Simulation summary

Calculations on one triplet O2 molecule in organosilicate glass (SiCOH) with CH2 as a quarter of its bridges (modelled as Si32C16O48H32) (at one cell's lowest site, centred 2.75 Å from the nearest atom of the undisturbed glass, closest contact O to H 2.65 Å) with r²SCAN+rVV10 (remark: not checked against measurements; the glass is a bond-switching model; the search can miss sites where the gas takes an electron or reacts) yield a solution energy (from the free gas, negative if bound) of -0.29 eV and a zero-point correction to the solution energy of 0.02 eV.
With ωB97M-V//r²SCAN+rVV10, we obtain for the reaction Ru(tmm)(CO)3 → Ru(tmm)(CO)2* + CO (Ru(tmm)(CO)3 = tricarbonyl(trimethylenemethane)ruthenium) on hydroxylated ZrO2(-111) in the monoclinic phase, with 4.5 bridging OH/nm² (1.33 nm² cell) (remark: r2SCAN+rVV10 missed its lab check on barriers) an activation barrier (from the adsorbed state) of 1.51 eV and a transition-state energy (relative to the separated reactants) of 0.69 eV.
Calculations on a pair made of substitutional Zn and substitutional Zn in elemental silicon (charge -1, spin 1/2, about C2h symmetry, nucleus: Si with 4 Si at 2.36 Å, 3.84 Å from the atom with the most spin, mean of 4 alike) with r²SCAN on HSE06 geometries (remark: probably depends on the cell's size) yield a net spin on the atom (in its Voronoi cell) of 0.011 electrons.
Calculations on an O atom (bonded to 3 In and 1 Zn; 3.99 Å from the defect) at interstitial H (charge -1; as H on metal; nearest metals In at 1.9 Å, In at 1.9 Å, In at 2.5 Å, In at 2.8 Å and Zn at 3.3 Å) in a-InGaZnO (In:Ga:Zn = 5:1:3) with DFT (r2SCAN) (remark: such values missed their lab check; a learned potential made the glass; usually not the lowest form at this charge) yield a quadrupole coupling C_Q of ¹⁷O of 2.81 MHz and a field-gradient asymmetry η of 0.73.